At the r2SCAN level, BeNb2Ge (#11) shows a resistivity times mean free path along worst axis of 27.2 ×10⁻¹⁶ Ω m².
At the r2SCAN level, V2HfCaO8 (#119) shows a r2SCAN gap without the coupling of 2.98 eV.